Simulation summary

ScIn(AsO4)2 in I-4m2 by r2SCAN -> hole polaron mass 12 m_e